Crystal  Space group  Functional  Result
BO4SrY  Pnma  r²SCAN  hole mass parallel to the c-axis 1.8 m_0; hole effective mass along the b axis 8.4 m_0; effective mass of holes in the a direction 16 m_0
C8H12N2O5  P-1  r²SCAN+rVV10  hole mass 5° off [10−1] 6.7 m_0; hole effective mass m_h* at 16° from the b* axis 25 m_0
C4H12Br4CuN2  C2/c  r²SCAN+rVV10  hole mass parallel to the c-axis 2.9 m_0; hole effective mass along the b axis 38 m_0
C14H9BrOS  P21  r²SCAN+rVV10  hole effective mass along the b axis 4.0 m_0; hole eff. mass (3° from c) 26 m_0
Na2Ce3Br8 (sodium cerium bromide)  P1  r²SCAN+U  effective mass of holes in the a direction 0.84 m_0; hole mass 11° off [01−1] 13 m_0; hole mass 10° off [011] 34 m_0
C6H11NO  C2/c  r²SCAN+rVV10  hole effective mass at 8 degrees from the direction perpendicular to the ab plane 5.0 m_0; effective hole mass along a direction 8° from the a axis 8.1 m_0; hole effective mass along the b axis 11 m_0
Na2Sc2VO6 (sodium scandium vanadium oxide)  C2/m  r²SCAN+U  hole mass 7° off [101] 5.6 m_0; hole effective mass along the b axis 12 m_0; hole mass 3° off [10−1] 26 m_0
Na3Ca2PaTe6 (sodium calcium protactinium telluride)  C2/m  r²SCAN+rVV10  hole effective mass at 8 degrees from the direction perpendicular to the ab plane 1.1 m_0; effective hole mass along a direction 8° from the a axis 1.8 m_0; hole effective mass along the b axis 2.2 m_0
montroydite (HgO)  Pnma  r²SCAN+rVV10  hole effective mass along the b axis 0.68 m_0; effective mass of holes in the a direction 1.4 m_0; hole mass parallel to the c-axis 5.7 m_0
PdC6N4H8Cl2  P-1  r²SCAN+rVV10  effective mass of holes in the a direction 1.7 m_0; hole mass m_h at 2° off the b-axis 16 m_0
Fr2SnO3  Cmcm  r²SCAN  hole effective mass along the b axis 4.5 m_0; hole mass parallel to the c-axis 5.5 m_0; effective mass of holes in the a direction 16 m_0
Na3Li2NpO6 (sodium lithium neptunium oxide)  C2/m  r²SCAN  hole mass 12° off [10−1] 2.2 m_0; hole effective mass along the b axis 6.4 m_0; hole mass 9° off [101] 6.8 m_0
C21H15FO  C2  r²SCAN+rVV10  hole effective mass along the b axis 43 m_0
C7H7NO3  P-1  r²SCAN+rVV10  hole eff. mass (6° from c) 6.8 m_0; hole eff. mass (9° from bc-plane normal) 20 m_0; hole effective mass m_h* at 12° from the b* axis 40 m_0
KScGeSe3  P21/m  r²SCAN+rVV10  hole effective mass along the b axis 0.56 m_0; m*_h (∥ [101]) 0.89 m_0; hole mass 14° off [10−1] 16 m_0
AgRhMo2O8 (silver rhodium molybdenum oxide)  P-3m1  r²SCAN  hole effective mass in the ab plane 2.1 m_0; hole mass parallel to the c-axis 7.6 m_0